First-principles data

Eu1 Np1 O8 P2 in P-1, No. 2 was studied in r2SCAN+U, where its theoretical energy gap including spin-orbit interaction equals 0.00 eV.

Within DFT (r2SCAN), NiAuSn6 in R-3 is found to have a theoretical energy gap including spin-orbit interaction of 0.00 eV.

Within r2SCAN+rVV10, Au1 Se1 Te1 in P2/c, No. 13 is found to have a theoretical energy gap including spin-orbit interaction of 0.00 eV.

Within r2SCAN+rVV10, Ca11 Sb9 Sn1 in Iba2, No. 45 is found to have a theoretical energy gap including spin-orbit interaction of 0.00 eV.